Computed values

With RPBE ΔSCF on r2SCAN+rVV10 geometries, we obtain for a C atom (bonded to 3 H, and to 3 Rh of the surface) of intact adsorbed CH3 on Rh(111) (clean surface) (surface coverage 1.01 nm⁻²) a C 1s core-level binding energy (CLBE, Fermi-level reference, aligned to one measured peak) of 284.10 eV.

With HSE06 ΔSCF on HSE06+D3(BJ) geometries, we obtain for an O atom (bonded to 1 O at 1.46 Å and 3 Hf at 2.09 to 2.29 Å; 1.5 Å from the defect's centre; 2.4 Å into the amorphous HfO2 from the interface) at an O dangling bond (backed by three Hf) (charge +1; 1.5 Å into the amorphous HfO2 from the interface) in a stack of amorphous HfO2/monolayer MoS2 stack (remark: atoms' shifts narrowly missed their lab check; one small model of the interface; the defect has rebonded away from its first site) an O 1s core-level shift relative to the same atom in the defect-free structure of 3.52 eV.

With HSE06, we obtain for the O–Si complex (O_P–Si_Ga) in zinc-blende GaP (charge -1, spin 1/2, about C1 symmetry, nucleus: Ga with 3 P at 2.42 to 2.57 Å and 1 Ga at 2.81 Å, 2.81 Å from the atom with the most spin) (remark: this charge is never the stable one; the isotropic part lacks core polarization) an isotropic hyperfine parameter a(⁶⁹Ga) of 2174 MHz and an axial hyperfine coupling constant b of ⁶⁹Ga (with A∥ = a + 2b) of 19.0 MHz.

With r2SCAN+rVV10 with spin–orbit coupling, we obtain for substitutional Sc on the Hf site in freestanding 1T-HfS2 monolayer (remark: depends on the cell's size; such values missed their lab check) an E(+/0) - E_VBM of -0.78 eV, an E_CBM - E(+/0) of 2.35 eV and a vacuum-aligned ε(+1/0) of -7.42 eV.

Calculations on cubic zirconium carbide (ZrC) (space group Fm-3m) (tensile loading in the [100] direction, uniaxial stress state) with PBEsol (remark: past the first instability in r2SCAN) yield a true stress σ at a tensile strain of 25% of 32.5 GPa.

With HSE06 ΔSCF on r2SCAN+rVV10 geometries, we obtain for a C atom (in C2H5; bonded to 3 H and C) of reacted ZnEt2 (split into C2H6OZn (with OH from the slab, on O) and C2H5 (on Ge)) on Ge(100)-(2×1) slab with one OH at the same end of every dimer in a row and one H at the opposite end (surface coverage 0.78 nm⁻²) (remark: not checked against measurements; other products may be lower) a C 1s chemical shift with respect to C bonded to 3 H and C in diethylzinc vapor of -1.16 eV.

With rev-vdW-DF2, we obtain for the reaction SiH3CH3* → CH3* + SiH3* on Si/Ti-terminated C54-TiSi2(131) (axes a < b < c) (remark: this method missed its lab check; a lower path, on which other bonds change too, may exist) an activation barrier relative to the adsorbed reactant of 1.13 eV and an E_TS relative to the gas-phase reactant of -0.05 eV.

Calculations on F on O's site next to Hf on La's site in hexagonal La2O3 (space group P-3m1) (in its lowest form at each charge) with DD-r2SCAN (remark: not checked against measurements) yield an E(+/-) - E_VBM of 5.32 eV, a linear pressure coefficient of ε(+1/-1) − E_VBM of 11 meV/GPa and a linear pressure coefficient of E_CBM − ε(+1/-1) of -8 meV/GPa.

Calculations on the Mg–Nb complex (Mg_Hf–Nb_Hf) in monoclinic HfO2 (space group P2_1/c) (charge 0, spin 1/2, about C1 symmetry, nucleus: Nb with 7 O at 1.84 to 2.31 Å, part of the defect, 4.24 Å from the atom with the most spin) with r2SCAN on HSE06 geometries (remark: not checked against measurements; this charge is never the stable one) yield a ⁹³Nb NQCC of -50.7 MHz.

With r2SCAN, we obtain for an interstitial vanadium atom in zinc-blende GaAs (space group F-43m) (most stable configuration on the diffusion path) (remark: this method missed its lab check) a triply degenerate eigenvalue of the elastic dipole tensor (q = +2, E_F = E_v, > 0 for dilatation of the crystal) of 6.0 eV.

With HSE06 on r2SCAN geometries, we obtain for an O atom (bonded to 2 In and 1 Zn; to 3 In and 1 Zn without the defect; 1.78 Å from the defect) at interstitial H (charge +1; as a hydroxyl; nearest metals Zn at 2.5 Å, In at 2.7 Å, Zn at 2.7 Å, In at 2.8 Å and In at 3.5 Å) in amorphous phase of In-Ga-Zn-O with 2:1:2 cation stoichiometry (remark: such values missed their lab check; a learned potential made the glass; includes a lasting rearrangement of the glass) a ¹⁷O quadrupolar coupling constant C_Q of -3.66 MHz.

With transition-state theory on r2SCAN+rVV10, we obtain for one Kr atom in a-Al2SiO5 (remark: not checked against measurements; a learned potential made the glass; uncertain by an order of magnitude or more; a real film may be far more permeable; in some cells one of the path's saddles is unconfirmed, so the barrier may be too low) a dilute-gas permeability at 25 °C (log10 of the value in mol/(m s Pa), median of 5 cells) of -75.3, a dilute-gas permeability at 200 °C (log10 of the value in mol/(m s Pa), median of 5 cells) of -52.9, a dilute-gas permeability at 400 °C (log10 of the value in mol/(m s Pa), median of 5 cells) of -41.5 and a dilute-gas permeability at 900 °C (log10 of the value in mol/(m s Pa), median of 5 cells) of -30.0.

Calculations on an In atom (bonded to 5 O at 2.05 to 2.24 Å) in amorphous phase of In-Ga-Zn-O with 3:2:1 cation stoichiometry (pristine, quenched model 4) with r2SCAN (remark: such values missed their lab check, which had only other elements; a learned potential made the glass) yield a QCC C_Q for In-115 of 277 MHz and an EFG asymmetry parameter η of 0.34.

With PBEsol ΔSCF on r2SCAN+rVV10 geometries, we obtain for a C atom (in C2H6N; bonded to 3 H and N; one of 4 alike) of the adsorbed product of the step Ti(NMe2)3* → Ti(NMe2)2* + NMe2* (earlier: Ti(NMe2)4 dissociates at its bond to NMe2) on Ru(0001) (clean surface) (surface coverage 0.99 nm⁻²) (remark: not checked against measurements; the product may have lower forms) a core-level C 1s binding-energy shift (relative to C bonded to 3 H and N in gaseous Ti(NMe2)4, a mean over 8 such atoms, after adding the adsorbate-free surface's work function) of -0.33 eV.

Calculations on Ni at the Si position (Ni_Si) in orthorhombic Si2N2O (space group Cmc2_1) (charge -2, spin 1, about C1 symmetry, nucleus: N with 2 Si at 1.64 to 1.65 Å and 1 Ni at 1.93 Å, 1.93 Å from the atom with the most spin) with r2SCAN on HSE06 geometries (remark: the sign means little, as η is near 1) yield a ¹⁴N nuclear quadrupole coupling constant of 0.93 MHz.

Calculations on a surface Ta atom (bonded to 5 N, and to C of the adsorbate; 0.5 Å below the adsorbate-free surface's top heavy atom; one of 2 alike) beside intact adsorbed C2H4 on TaN(100) (cubic, clean, distorted) (surface coverage 0.65 nm⁻²) with RPBE ΔSCF on r2SCAN+rVV10 geometries (remark: its lab check passed, but had no case like this; the thin slab distorts; the surface is metastable, as it has a lower form; the slab is probably too thin, so it may be 0.4 eV off; its calibration, in a metal, may not carry over) yield a Ta 4f7/2 core-level binding energy (CLBE, Fermi-level reference, aligned to one measured peak) of 23.49 eV.